LAK on r2SCAN geometries predicts that an O atom (bonded to 2 In, 1 Ga and 1 Zn; 3.15 Å from the defect) at an O vacancy holding two H (charge 0; as two H on metals; the missing O was bonded to 1 Ga and 3 Zn; nearest metals Zn at 1.7 Å, Zn at 1.9 Å, Zn at 2.5 Å, Ga at 3.1 Å and In at 3.4 Å) in InGaZnO4 in the amorphous phase (remark: such values missed their lab check; a learned potential made the glass) has a quadrupole coupling C_Q of ¹⁷O of -2.85 MHz.